DFT results

## Ga2Zr6CN (Amm2), 2/2 SL
r2SCAN meta-GGA results
near-Fermi-level density of states (DOS, window half-width ≈ 0.4 eV): 0.579 states/eV per atom

## CrTi5 (P-62m)
optB88-vdW results
near-Fermi-level density of states (DOS, window half-width ≈ 0.4 eV): 1.517 states/eV per atom
spin polarization near the Fermi level: 16.69 %
largest atomic spin magnetic moment: 2.452 μB

## AlPtCoTa (Pmma)
v2-sregTM results
remark: doubtful: the average over energy may be far from the value at the Fermi level itself, and can even change the other way
near-Fermi-level density of states (DOS, window half-width ≈ 0.4 eV): 0.766 states/eV per atom

## GaAlPt2NiTi (Pmm2), 1/1 SL
r2SCAN meta-GGA results
near-Fermi-level density of states (DOS, window half-width ≈ 0.4 eV): 0.632 states/eV per atom